Simulation summary

Fe2Ni5Pd5 (#47), ordered Pmmm structure with 33% unlike-atom pairs / BEEF-vdW (remark: doubtful: it includes the strain energy of another functional's geometry) / relative energy vs. the Pmmm ordering with 67% heteroatomic pairs 0.494 meV/atom